Task: estimate the MACE-MPA-0 (machine-learned potential) result for HfZr3O8 [R-3m].
Answer: bulk modulus 235 GPa

Task: estimate the DFT-PBEsol result for the Nb-Cu-Co-Al compound NbCu2CoAl2 [#51] (+2% uniaxial strain along [010]).
Answer: volume 13.0 Å³/atom

Task: estimate the PET-OMat-S (machine-learned potential) result for the rhodium cobalt nitride RhCo3N [#221].
Answer: formation energy 0.04 eV/atom

Task: estimate the DFT-HSE06 result for B2O6SnV [#148] (-0.8% uniaxial strain along [0001]).
Answer: largest spin moment on one atom 0.999 μB, energy relative to the unstrained cell 0.269 meV/atom and uniaxial stress, positive in tension -0.723 GPa

Q: What does DFT-PBEsol give for BaO6RhSe [#149]?
A: The theoretical band gap is 0.00 eV.

Q: What does DFT-PBEsol give for Cu2HgPbSeTe3 [#8] (on the lattice of Cu2HgGeSeTe3)?
A: The density of states within about 0.2 eV of the Fermi level is 0.184 states/eV per atom.

Task: estimate the DFT-PBEsol result for Ag3Se4Te [#65] (-1% uniaxial strain along [001]) (remark: doubtful).
Answer: density of states within about 0.4 eV of the Fermi level 0.429 states/eV per atom

Q: What does DFT-PBEsol give for the Co-Ni-Hg compound CoNi2Hg [#123] (on the lattice of CoNi2Zn)?
A: The magnetic moment is 0.61 μB/atom.

Task: estimate the LAK result for the Pt-Al-In compound Pt6AlIn [#139].
Answer: density of states within about 0.4 eV of the Fermi level 0.611 states/eV per atom

Task: estimate the DFT-r2SCAN result for the silver lithium molybdenum oxide Ag2Li2MoO4 [#12] (on the lattice of Na2Li2MoO4).
Answer: magnetic moment 0.10 μB/atom

Task: estimate the DFT-HSE06 result for the strontium silver selenide SrAg2Se2 [#15] (on the lattice of SrAg2Te2).
Answer: theoretical band gap 1.23 eV

Q: What does MACE-MPA-0 (machine-learned potential) give for O7P2Pb2 [#12]?
A: The lowest optical phonon at the zone centre (negative if imaginary) is 30.00 cm⁻¹.